Q: What does r2SCAN meta-GGA give for a neutral palladium-on-scandium antisite in trigonal Al₃Pd₂Sc₃Si [P31m] (54-site supercell)?
A: The average outward displacement of the defect's nearest neighbors is -0.049 Å and the maximum host-atom displacement is 0.209 Å.

Q: What does DFT-LDA give for an isolated sheet of monoclinic CdPSe₂S [C2/m] (1 layer thick)?
A: The directionally averaged hole effective mass (harmonic mean) is 0.542 m_e.

Task: estimate the HISS result for tetragonal Y₄CS₃ [I4/mmm].
Answer: DOS within ~0.4 eV of EF 0.245 states/eV per atom

Task: estimate the HSE06 hybrid DFT result for a neutral platinum vacancy in tetragonal Pt₂WMg [P4/mmm] (32 atoms per supercell, pure elements as reference) (remark: doubtful: it includes the strain energy of another functional's geometry).
Answer: defect formation enthalpy ΔHf 3.11 eV

Task: estimate the PBEsol+DMFT result for tetragonal Al₅Mn₂Sc [I4/mmm].
Answer: largest long-lived d-shell local moment in the paramagnetic state 2.621 Bohr magnetons and maximum equal-time d-shell moment 3.012 Bohr magnetons

Task: estimate the HSE06 hybrid DFT result for La2Ni2Sn [P4/mbm] (remark: doubtful: it includes the strain energy of another functional's geometry).
Answer: formation energy per atom -0.59 eV atom⁻¹

Q: What does r2SCAN meta-GGA give for 3R beta-CuCNS [R3m]?
A: The calculated largest energy gap near the Fermi level is 2.381 eV and the calculated HOMO-LUMO gap is 2.381 eV.
Measurements on it find an optical gap of 3.6 eV (β, p-type, absorption edge at 345 nm, diffuse reflectance).

Q: What does HSE06 hybrid DFT give for neutral nitrogen at an interstitial site in tetragonal In₇AuSr₂ [P4mm] (30-site supercell)?
A: The DOS within ~0.4 eV of EF is 0.278 states/eV per atom.

Q: What does r2SCAN+SOC give for the (001) surface plane of orthorhombic AgAu [Pmma] (10.0 Å thick) (remark: doubtful)?
A: The WF is 4.92 eV.

Task: estimate the HSE06 hybrid DFT result for triclinic Nb₄Hf₅C₆ [P1].
Answer: DOS within ~0.4 eV of EF 0.249 states/eV per atom

Q: What does HSE06 hybrid DFT give for a lead-on-molybdenum substitution in tetragonal AlPd₆Mo [P4/mmm] (1-in-4 replacement)?
A: The DOS within ~0.4 eV of EF is 0.278 states/eV per atom, the spin polarization ratio near the Fermi energy is 24.79 %, the total spin magnetic moment of the cell is 4.29 Bohr magnetons and the maximum local spin moment is 1.814 Bohr magnetons.

Q: What does r2SCAN+D3(BJ) give for the (100) surface of Ga5N2P3 [Imm2] (7.1 Å film)?
A: The ionization potential is 5.66 eV.